Task: estimate the PBEsol result for MgLa3 (Pm-3m, No. 221).
Answer: average vF 3.730 10⁵ m/s, Voigt–Reuss–Hill shear modulus 20.39 GPa, E_VRH 50.86 GPa, C11 54.05 GPa, C12 23.30 GPa and C44 24.63 GPa